{"compound": "LiAuF5", "space_group": "P-1", "method": "r²SCAN shifted to the HSE06 gap", "589 nm refractive index for polarization 24° off the c-axis": 1.71, "refractive index at 589 nm in a direction 48° from the b axis": 1.73, "589 nm refractive index along an indicatrix axis inclined at 21° to a": 1.77}
{"compound": "K2Sb4S7", "space_group": "C2/c", "method": "r²SCAN+rVV10 shifted to the HSE06 gap", "589 nm refractive index along an indicatrix axis inclined at 23° to a": 2.70, "RI at 589 nm (along b)": 2.92, "589 nm refractive index for polarization 18° off the c-axis": 3.19}
{"compound": "IrSbS", "space_group": "#61", "method": "r²SCAN shifted to the HSE06 gap", "na(589 nm)": 4.20, "RI at 589 nm (along b)": 4.10, "index of refraction along c at a wavelength of 589 nm": 4.10}
{"compound": "Rb2CdBr2Cl2", "space_group": "I4/mmm", "method": "r²SCAN+rVV10 shifted to the HSE06 gap", "real part of the refractive index at 589 nm with the electric field perpendicular to c": 1.74, "index of refraction along c at a wavelength of 589 nm": 1.78}
{"compound": "Ge₈Te₇Se", "space_group": "#160", "method": "r²SCAN+rVV10 shifted to the HSE06 gap", "real part of the refractive index at 589 nm with the electric field perpendicular to c": 5.59, "index of refraction along c at a wavelength of 589 nm": 6.21}
{"compound": "Cs₂SrThO₄", "space_group": "#10", "method": "r²SCAN shifted to the HSE06 gap", "589 nm refractive index for polarization 42° off the c-axis": 1.87, "RI at 589 nm (along b)": 1.90, "589 nm refractive index along an indicatrix axis inclined at 24° to a": 1.92}
{"compound": "RbCd₂Cl₅", "space_group": "#63", "method": "r²SCAN+rVV10 shifted to the HSE06 gap", "na(589 nm)": 1.81, "RI at 589 nm (along b)": 1.82, "index of refraction along c at a wavelength of 589 nm": 1.84}
{"compound": "MgAl₂O₄", "space_group": "#62", "method": "r²SCAN shifted to the HSE06 gap", "na(589 nm)": 1.70, "RI at 589 nm (along b)": 1.71, "index of refraction along c at a wavelength of 589 nm": 1.68, "experiment": "MgAl2O4 (Fd-3m): refractive index = 1.72 (mean index)"}